DFT results

| Crystal | Space group | Case | Theory | Remark | Result |
|---|---|---|---|---|---|
| La4RhAg3 | #25 | - | mBEEF | - | density of states within about 0.2 eV of the Fermi energy 0.787 states/eV per atom |
| Ag9Cu | C2/m | -1% uniaxial strain along [001] | optB88-vdW | - | density of states within about 0.2 eV of the Fermi energy 0.248 states/eV per atom |
| Ca2VO4 | I4/mmm | - | r²SCAN | - | density of states within about 0.2 eV of the Fermi energy 0.261 states/eV per atom; spin polarisation of the electronic states near the Fermi level 91.87 %; largest single-site spin moment (m_max) 0.962 μB |
| simple cubic Bi | - | - | rSCAN | - | density of states within about 0.2 eV of the Fermi energy 0.526 states/eV per atom; average Fermi velocity 17.68 10⁵ m/s |
| MnFe2MgN | P4/mmm | +2% biaxial strain in the (001) plane, other dimensions held | HSE06 | - | density of states within about 0.2 eV of the Fermi energy 0.272 states/eV per atom; spin polarisation of the electronic states near the Fermi level -62.70 %; largest single-site spin moment (m_max) 3.129 μB |
| PbSi3 | Pmmn | - | r²SCAN | - | density of states within about 0.2 eV of the Fermi energy 0.024 states/eV per atom |
| VWGe4 | #12 | (100) in-plane biaxial strain of -2.4% | SCAN | - | density of states within about 0.2 eV of the Fermi energy 0.350 states/eV per atom |
| Ta5Nb4 | #69 | -0.75% [010] uniaxial strain | HSE06 | - | density of states within about 0.2 eV of the Fermi energy 1.039 states/eV per atom; E_strain 0.587 meV per atom; uniaxial stress σ (positive in tension) -1.339 GPa |
| TaRh2Al | P4/mmm | -2% uniaxial strain along [110] | HSE06 | - | density of states within about 0.2 eV of the Fermi energy 0.364 states/eV per atom; average Fermi velocity 7.990 10⁵ m/s; E_strain 5.033 meV per atom; uniaxial stress σ (positive in tension) -5.536 GPa |
| ordered BaMg0.75Zn0.25 | #123 | (001) in-plane biaxial strain of +2.4% | r2SCAN+SOC | - | density of states within about 0.2 eV of the Fermi energy 0.800 states/eV per atom; E_strain 2.979 meV per atom; average in-plane normal stress (+ tensile, − compressive) 0.516 GPa |
| FeB-type TiSi | #62 | applied [001]–[100] shear of +1.2% | r²SCAN | - | density of states within about 0.2 eV of the Fermi energy 0.279 states/eV per atom; E_strain 0.688 meV per atom; shear stress 1.237 GPa |
| Ir4ZnGa3 | #123 | - | HSE06 | - | density of states within about 0.2 eV of the Fermi energy 0.107 states/eV per atom |
| Nb2Ag | Cmmm | - | mTASK | - | density of states within about 0.2 eV of the Fermi energy 0.781 states/eV per atom |
| Hf2AlN | R3m | - | GGA-PBEsol | - | density of states within about 0.2 eV of the Fermi energy 0.361 states/eV per atom; average Fermi velocity 4.959 10⁵ m/s |
| Hf5ZrZn2O2 | #38 | at 8 GPa | GGA-PBEsol | - | density of states within about 0.2 eV of the Fermi energy 0.633 states/eV per atom |
| CuZnO2 | P3m1 | -1% uniaxial strain along [1-100] | vdW-DF-cx | - | density of states within about 0.2 eV of the Fermi energy 0.689 states/eV per atom; average Fermi velocity 2.150 10⁵ m/s; E_strain 0.110 meV per atom; uniaxial stress σ (positive in tension) -0.632 GPa |
| Sr2CoSbO6 | #87 | - | GGA-PBEsol | not the ground state | density of states within about 0.2 eV of the Fermi energy 0.752 states/eV per atom; spin polarisation of the electronic states near the Fermi level -62.45 %; largest single-site spin moment (m_max) 2.424 μB |
| Ba2CaNbS6 | #12 | at 2 GPa | GGA-PBEsol | - | density of states within about 0.2 eV of the Fermi energy 0.446 states/eV per atom |
| SrCoCuGe2 | I-4m2 | on the lattice of SrPdCuGe2 | r²SCAN | - | density of states within about 0.2 eV of the Fermi energy 0.382 states/eV per atom; spin polarisation of the electronic states near the Fermi level -11.33 %; largest single-site spin moment (m_max) 1.709 μB |
| Pt4PdNi | Cmmm | - | GGA-PBEsol | - | density of states within about 0.2 eV of the Fermi energy 1.265 states/eV per atom; spin polarisation of the electronic states near the Fermi level -13.36 %; largest single-site spin moment (m_max) 0.694 μB |
| SrAu5 | P6/mmm | - | SCAN+rVV10 | doubtful | density of states within about 0.2 eV of the Fermi energy 0.403 states/eV per atom |
| Ti5Pt4Al | #123 | - | GGA-PBEsol | - | density of states within about 0.2 eV of the Fermi energy 1.120 states/eV per atom |
| Y4Sb3Bi | #65 | - | GGA-PBEsol | - | density of states within about 0.2 eV of the Fermi energy 0.141 states/eV per atom |
| CrRh3 | #221 | +3.6% [111] uniaxial strain | r²SCAN | - | density of states within about 0.2 eV of the Fermi energy 1.037 states/eV per atom; average Fermi velocity 4.821 10⁵ m/s; spin polarisation of the electronic states near the Fermi level 24.16 %; largest single-site spin moment (m_max) 2.988 μB; E_strain 21.51 meV per atom; uniaxial stress σ (positive in tension) 13.66 GPa |